Calculations on the gas-phase reaction BMe(NH2)2 → B(NH2)2 + Me with PBE0-D3(BJ) yield a B-C bond length to the leaving ligand in the reactant of 1.581 angstrom, a total Mayer-Wiberg bond order to the leaving ligand of 0.98, a relaxed force constant of the breaking bond of 367 N/m, a total Bader charge of the departing ligand in the reactant complex of -0.66 e and a De to unrelaxed fragments of 490 kJ/mol.
Calculations on the gas-phase reaction BMe2(NMe2) → BMe(NMe2) + Me with PBE0-D3(BJ) yield a B-C bond length to the leaving ligand in the reactant of 1.587 angstrom, a total Mayer-Wiberg bond order to the leaving ligand of 0.99, a relaxed force constant of the breaking bond of 352 N/m, a total Bader charge of the departing ligand in the reactant complex of -0.67 e and a De to unrelaxed fragments of 479 kJ/mol.
Calculations on the gas-phase reaction BH2Et → BH2 + Et with PBE0-D3(BJ) yield a B-C bond length to the leaving ligand in the reactant of 1.548 angstrom, a total Mayer-Wiberg bond order to the leaving ligand of 1.08, a relaxed force constant of the breaking bond of 377 N/m, a total Bader charge of the departing ligand in the reactant complex of -0.65 e and a De to unrelaxed fragments of 483 kJ/mol.
With PBE0-D3(BJ), we obtain for the gas-phase reaction BMe2(tBu) → BMe2 + tBu a B-C bond length to the leaving ligand in the reactant of 1.590 angstrom, a total Mayer-Wiberg bond order to the leaving ligand of 0.94, a relaxed force constant of the breaking bond of 331 N/m, a total Bader charge of the departing ligand in the reactant complex of -0.65 e and a De to unrelaxed fragments of 435 kJ/mol.
With PBE0-D3(BJ), we obtain for the gas-phase reaction BMe2(CH2Ph) → BMe2 + CH2Ph a B-C bond length to the leaving ligand in the reactant of 1.581 angstrom, a total Mayer-Wiberg bond order to the leaving ligand of 0.98, a relaxed force constant of the breaking bond of 341 N/m, a total Bader charge of the departing ligand in the reactant complex of -0.67 e and a De to unrelaxed fragments of 446 kJ/mol.
Calculations on the gas-phase reaction BMe2(NH2) → BMe(NH2) + Me with PBE0-D3(BJ) yield a B-C bond length to the leaving ligand in the reactant of 1.577 angstrom, a total Mayer-Wiberg bond order to the leaving ligand of 1.00, a relaxed force constant of the breaking bond of 364 N/m, a total Bader charge of the departing ligand in the reactant complex of -0.67 e and a De to unrelaxed fragments of 486 kJ/mol.
Calculations on the gas-phase reaction B(CH2tBu)Cl2 → BCl2 + CH2tBu with PBE0-D3(BJ) yield a B-C bond length to the leaving ligand in the reactant of 1.558 angstrom, a total Mayer-Wiberg bond order to the leaving ligand of 1.02, a relaxed force constant of the breaking bond of 376 N/m, a total Bader charge of the departing ligand in the reactant complex of -0.60 e and a De to unrelaxed fragments of 478 kJ/mol.
Calculations on the gas-phase reaction BMe2Ph → BMe2 + Ph with PBE0-D3(BJ) yield a B-C bond length to the leaving ligand in the reactant of 1.563 angstrom, a total Mayer-Wiberg bond order to the leaving ligand of 1.02, a relaxed force constant of the breaking bond of 382 N/m, a total Bader charge of the departing ligand in the reactant complex of -0.67 e and a De to unrelaxed fragments of 512 kJ/mol.
Calculations on the gas-phase reaction BMe2(CH2SiMe3) → BMe2 + CH2SiMe3 with PBE0-D3(BJ) yield a B-C bond length to the leaving ligand in the reactant of 1.548 angstrom, a total Mayer-Wiberg bond order to the leaving ligand of 1.08, a relaxed force constant of the breaking bond of 373 N/m, a total Bader charge of the departing ligand in the reactant complex of -0.66 e and a De to unrelaxed fragments of 503 kJ/mol.
Calculations on the gas-phase reaction B(vinyl)3 → B(vinyl)2 + vinyl with PBE0-D3(BJ) yield a B-C bond length to the leaving ligand in the reactant of 1.555 angstrom, a total Mayer-Wiberg bond order to the leaving ligand of 1.04, a relaxed force constant of the breaking bond of 392 N/m, a total Bader charge of the departing ligand in the reactant complex of -0.67 e and a De to unrelaxed fragments of 516 kJ/mol.
With PBE0-D3(BJ), we obtain for the gas-phase reaction BMe2Et → BMe2 + Et a B-C bond length to the leaving ligand in the reactant of 1.571 angstrom, a total Mayer-Wiberg bond order to the leaving ligand of 1.01, a relaxed force constant of the breaking bond of 361 N/m, a total Bader charge of the departing ligand in the reactant complex of -0.66 e and a De to unrelaxed fragments of 468 kJ/mol.
Calculations on the gas-phase reaction BMe3(CO) → BMe3 + CO with PBE0-D3(BJ) yield a B-C bond length to the leaving ligand in the reactant of 1.552 angstrom, a total Mayer-Wiberg bond order to the leaving ligand of 0.95, a relaxed force constant of the breaking bond of 228 N/m, a total Bader charge of the departing ligand in the reactant complex of -0.19 e and a De to unrelaxed fragments of 113 kJ/mol.